| Crystal | Space group | Method | Result |
|---|---|---|---|
| InTcHf2 | P4/mmm, No. 123 | r2SCAN+rVV10 | elongation of the crystal's equilibrium form 1; degree of flatness of the equilibrium particle shape 1.26; proportion of the equilibrium particle surface occupied by the dominant facet type 25 %; mean surface energy of the equilibrium morphology 2.06 J m⁻²; ΔE_f (5 nm particle) -0.153 eV atom⁻¹; sphericity of the equilibrium crystal shape 0.94 |
| TiLu4N5 | Immm, No. 71 | r²SCAN | elongation of the crystal's equilibrium form 1.04; degree of flatness of the equilibrium particle shape 1.005; mean surface energy of the equilibrium morphology 1.22 J m⁻²; ΔE_f (5 nm particle) -1.833 eV atom⁻¹; sphericity of the equilibrium crystal shape 0.81 |